Simulation summary

Q: What does r²SCAN give for NaZnNb3O9 in Cc?
A: The density is 5.05 g/cm³, the energy above competing phases is 38 meV/atom and the cohesive energy is 6.03 eV/atom.

Task: estimate the r²SCAN result for SrCa3Pt in Amm2.
Answer: density 3.46 g/cm³, energy above competing phases 52 meV/atom, cohesive energy 3.21 eV/atom and states at Fermi level 0.58 per eV per atom

Task: estimate the r2SCAN+rVV10 result for DyOCl in P4/nmm.
Answer: density 7.20 g/cm³ and energy above competing phases -122 meV/atom

Q: What does r2SCAN+D4 give for BiBr3 in P21/c?
A: The density is 5.70 g/cm³ and the energy above competing phases is 24 meV/atom.
Measurements on it find a density of 5.604 g/cm³.

Task: estimate the r²SCAN result for BeAl2O4 in Pnma.
Answer: density 3.71 g/cm³, energy above competing phases -16 meV/atom and cohesive energy 6.42 eV/atom
When BeAl2O4 (Pnma) is measured, the density is 3.71 g/cm³ (chrysoberyl).

Q: What does optB86b-vdW give for hexagonal Ge2Sb2Te5 in P-3m1?
A: The density is 6.31 g/cm³ and the energy above competing phases is 5 meV/atom.
In experiments on it, the density is 6.35 g/cm³ (trigonal, single crystal, X-ray density).

Task: estimate the optB86b-vdW result for InSnSeBr in P4/nmm.
Answer: density 5.26 g/cm³ and energy above competing phases 51 meV/atom

Task: estimate the r2SCAN+rVV10 result for SnPO3F in P21/c.
Answer: density 4.14 g/cm³, energy above competing phases -26 meV/atom and cohesive energy 5.02 eV/atom

Q: What does GGA-PBE give for ordered YHg0.5Zn1.5 in P6/mmm?
A: The density is 7.45 g/cm³, the energy above competing phases is 1 meV/atom, the cohesive energy is 2.40 eV/atom and the states at Fermi level is 0.63 per eV per atom.

Task: estimate the r²SCAN result for Li4(BH4)Cl3 in P63cm.
Answer: density 1.44 g/cm³, energy above competing phases 10 meV/atom and cohesive energy 3.36 eV/atom

Task: estimate the r²SCAN result for Ti8Nb2Al2Sn3 in P-6m2.
Answer: density 6.13 g/cm³, cohesive energy 4.81 eV/atom and states at Fermi level 0.547 per eV per atom

Q: What does r²SCAN give for Rb2ScOF3 in Immm?
A: The density is 3.98 g/cm³ and the cohesive energy is 4.94 eV/atom.